Computed values

When Si: silicon with 1 B and 3 O added, and 1 Si removed, in charge state −1, structure 887a03 is calculated with PBEsol, the energy difference ΔE with respect to the starting configuration is -0.07 eV. We ran r2SCAN on HfO2: monoclinic HfO2 with 1 Si added, and 1 Hf and 2 O removed, in charge state +2, structure 55811d and found that its energy difference ΔE with respect to the starting configuration is -0.30 eV. When GaN: GaN with 1 O added, and 1 Ga and 1 N removed, in charge state −1, structure 303b6c is calculated with PBEsol, the energy difference ΔE with respect to the starting configuration is -1.12 eV. When SiO2: α-quartz with 1 B added, and 1 O and 1 Si removed, in charge state −1, structure 33d2df is calculated with PBEsol, the energy difference ΔE with respect to the starting configuration is -0.83 eV. We ran PBEsol on ZrO2: monoclinic ZrO2 with 1 C added and 3 O removed, in charge state −1, structure ccbadf and found that its energy difference ΔE with respect to the starting configuration is -0.32 eV.